First-principles data

formula  space group  case  theory  mean transverse strain [%]
InGaZnO4  R3m  -3% uniaxial strain along [0001]  PBEsol  1.042
tetragonal SrRuO3  I4/mcm  uniaxial strain ε = +2% along [001]  PBE  -0.580
rhombohedral perovskite LaGaO3  -  uniaxial strain ε = +1.5% along [0001]  PBE  -0.328
Ge2As2Te5  P-3m1  uniaxial strain ε = +1% along [11-20]  rev-vdW-DF2  -0.309
intermetallic Co6PtNi  P-6m2  uniaxial strain ε = +0.8% along [0001]  PBEsol  -0.186
wurtzite ZnO  P63mc  +2.4% uniaxial strain along [0001]  PBE  -0.721
manganese zirconium oxide (MnZrO3)  R-3  uniaxial strain ε = +0.8% along [1-100]  PBEsol  -0.302
Zn4S3Se  P3m1  uniaxial strain ε = +2% along [0001]  LDA  -0.481